Calculated properties

Crystal  Symmetry  Case  Method  Remark  Result
gas-phase ethyl/hydride exchange between CpRu(CO)2(C2H5) and GeH₄, forming CpRu(CO)2H and GeH₃CH₂CH₃  -  -  r2SCAN-D4//ωB97X-D3(BJ)  not checked against measurements  298 K reaction enthalpy -47.1 kJ/mol
Gd-doped tetragonal (P42/nmc) HfO₂ with Gd on 6.25% of cation sites and compensating vacancies on 1.56% of O sites  -  film constrained in plane to the (111) net of the polar phase, biaxially strained by -1%, own lowest-energy orientation, alloy modeled by one Hf₃₀Gd₂O₆₃ SQS  r²SCAN  the same calculation in r2SCAN+rVV10 missed its lab check; the tetragonal cell is distorted, and is tetragonal only on average  relative energy with respect to the ferroelectric Pca2_1 film 31.3 meV per formula unit
gas-phase ligand exchange GaF3 + Si(CH3)3(N(CH3)2) → Ga(N(CH3)2)F2 + SiF(CH3)3  -  -  r2SCAN-D4//ωB97X-D3(BJ)  not checked against measurements  298 K reaction enthalpy -78.5 kJ/mol
reaction Ti(CH3)Cl3* → TiCl3* + CH3* on Al-terminated γ-TiAl(110) precovered with 8.8 Cl per nm²  -  periodic surface cell of 1.37 square nanometres  RPBE//rev-vdW-DF2  the layer has a lower arrangement that the search missed; the surface itself rearranges; counts from the reactant's rearranged layer; the top may be too high, as its layer is in a higher form than the reactant's; the search may have missed a lower arrangement of the layer; may include a further rebuilding of the surface; the layer is metastable; no saddle, and the path may rise further  top of the proposed energy profile, with the gas-phase reactant as the zero of energy 3.76 eV
HCO adsorbed on Mo(321) precovered with 1.2 PhEt per nm²  -  1.67 nm² cell, PhEt: ethylbenzene  rev-vdW-DF2  this method missed its lab check on clean surfaces  E_f [CH₄(g)/H₂O(g)/H₂(g) reference] 0.20 eV
amorphous In-Ga-Zn oxide (In:Ga:Zn = 1:4:1)  -  O atom (bonded to 3 Ga; 2.89 Å from the defect) at an O vacancy (charge +2; the missing O was bonded to 2 Ga and 1 Zn; nearest metals Ga at 2.2 Å, Zn at 2.5 Å, Ga at 2.9 Å, Ga at 3.0 Å and Ga at 3.2 Å)  r²SCAN  such values missed their lab check; a learned potential made the glass; includes a lasting rearrangement of the glass  C_Q(¹⁷O) 5.84 MHz; quadrupolar asymmetry parameter η_Q 0.36
4H-SiC  P6₃mc, hexagonal  Rh_Si, 4H polytype, charge -1, spin 1, on the hexagonal site of Si, about Cs symmetry, nucleus: C with 4 Si at 1.87 to 1.89 Å, 4.77 Å from the atom with the most spin, mean of 2 alike  DD-PBE0 on HSE06 geometries  the ground state is unsure  A_iso(¹³C) 9.08 MHz; axial component b of the carbon-13 hyperfine tensor (A∥ = a + 2b) 0.81 MHz; integrated spin magnetization in the atom's Voronoi volume 0.016 electrons
amorphous In-Zn oxide (In:Zn = 2:1)  -  O atom (neighbours Zn at 1.94 Å (which has 4 O), In at 2.09 Å (6 O), In at 2.27 Å (6 O), In at 2.30 Å (6 O)), defect-free, quenched sample 3  r2SCAN ΔSCF  not checked against measurements; a learned potential made the glass  XPS chemical shift ΔE_b of the O 1s level relative to its mean in the defect-free film -0.09 eV